DFT results

formula & symmetry & case & method & result \\
\hline
Ag2 In2 Mg1 Sr1 & No. 164 & (0001) biaxial strain, ε$_∥$ = +1%, ε$_⊥$ = 0 & DFT (r2SCAN) & density of states N(E) averaged over approximately E$_F$ ± 0.2 eV 0.399 states/eV per atom; average in-plane normal stress (+ tensile, − compressive) 1.447 GPa \\
Mo2 Se3 Te5 W2 & No. 156 & (0001) biaxial strain, ε$_∥$ = -4.5%, ε$_⊥$ = 0 & r2SCAN+rVV10 & average nearest-neighbor distance ⟨d$_{NN}$⟩ 2.605 Å; min. W–1NN distance 2.523 Å; largest W–ligand distance in the first coordination shell 2.698 Å \\